transition-state theory on r²SCAN+rVV10 predicts that the reaction GaCl3 → GaCl2* + Cl* at a full inhibitor layer of butanethiol (bound by BuSH → C4H9S* + ½ H2; 5.6 per nm²), less one molecule per cell, on TiN(100) (clean surface) (1.78 nm² cell, gas at 10 Pa) (remark: not checked against measurements; from a constrained structure, not a true saddle; other bonds change too; the reference layer relaxed to a lower form; the top may be a constrained point on the way into the layer; with estimated vibrations) has a log10(r_net / s⁻¹) per site at 150 °C, competing reactions neglected of -2.4, a log10(r_net / s⁻¹) per site at 250 °C, competing reactions neglected of -2.0 and a log10(r_net / s⁻¹) per site at 350 °C, competing reactions neglected of -1.7.

transition-state theory on rev-vdW-DF2//r²SCAN+rVV10 gives the reaction Ru(tmm)(CO)3 → C7H5O3Ru* + H* (by C-H scission; Ru(tmm)(CO)3 = tricarbonyl(trimethylenemethane)ruthenium) at a full inhibitor layer of imidazole (bound by imidazole → C3H3N2* + ½ H2; 4.4 per nm²) on bare Ru(0001) (1.57 nm² cell, gas at 10 Pa) (remark: not checked against measurements; assumes that the H is carried off; from a constrained structure, not a true saddle; the inhibitors move aside, over an unknown barrier; the top may be a constrained point on the way into the layer; with estimated vibrations) a log10(r_net / s⁻¹) per site at 150 °C, competing reactions neglected of -9.6, a log10(r_net / s⁻¹) per site at 250 °C, competing reactions neglected of -8.0 and a log10(r_net / s⁻¹) per site at 350 °C, competing reactions neglected of -6.9.